## PtPdSi in I-4m2, Ni substituting for Pt, under +3% of biaxial strain in the (001) plane, 1 in 8
DFT-PBEsol results
cell parameter a: 4.125 Å
cell length c: 5.464 Å
average distance from the impurity site to the 10 nearest atoms: 2.670 Å
per-atom volume change ΔV/V0: -0.640 %

## GaAl2B2N5 in R3m, Cd substituting for Ga, 1 in 4
DFT-PBEsol results
cell parameter a: 2.920 Å
cell length c: 36.39 Å
average distance from the impurity site to the 4 nearest atoms: 2.066 Å
per-atom volume change ΔV/V0: 1.677 %

## Se in P3_121, P substitutional, 1/27 substitution
PBE+D3(BJ) results
cell parameter a: 4.018 Å
cell length c: 5.082 Å
average distance from the impurity site to the 2 nearest atoms: 2.327 Å
per-atom volume change ΔV/V0: -2.637 %

## CaSiSr in Pnma, As incorporated on the Si sublattice, with 25% arsenic
DFT-PBEsol results
cell parameter a: 7.947 Å
length of lattice vector b: 4.859 Å
cell length c: 9.046 Å
average distance from the impurity site to the 9 nearest atoms: 3.267 Å
per-atom volume change ΔV/V0: -0.705 %

## SSe3Sn2 in P2/m, Br incorporated on the S sublattice, 1/4 substitution
r2SCAN+D3(BJ) results
cell parameter a: 6.591 Å
length of lattice vector b: 3.815 Å
cell length c: 12.40 Å
average distance from the impurity site to the 3 nearest atoms: 2.901 Å
per-atom volume change ΔV/V0: 1.805 %

## GeSi2Sn in P3m1
DFT-PBEsol results
cell parameter a: 4.046 Å
cell length c: 6.748 Å
density ρ: 4.297 g/cc
⟨dNN⟩: 2.454 Å
shortest distance between non-H atoms: 2.409 Å

## In2Al2P3Bi in Pm
DFT-r2SCAN results
cell parameter a: 5.916 Å
length of lattice vector b: 4.169 Å
cell length c: 8.308 Å

## BiSb2ScSe3Te3, nanosheet
DFT-PBE results
cell parameter a: 4.154 Å
length of lattice vector b: 7.273 Å
thickness d from the bottommost to the topmost atom: 7.245 Å